Calculated properties

WMoSe3S (P3m1)
functional: GFN1-xTB (tight binding)
VRH shear modulus G: 31.74 GPa
E_Hill: 79.28 GPa
alloy formation enthalpy from the P-6m2 parent compounds WMoSe4 and WMoS4: 20.59 meV per atom
polycrystalline Poisson's ratio ν (Hill average): 0.249

ferric niobate (Cmmm), F_O (next to 1 Fe and 2 Nb), substituted fraction x = 1/24
functional: DFT-PBE
remark: doubtful
total spin magnetic moment of the cell: 0.043 μB
maximum atom-resolved spin moment: 3.705 μB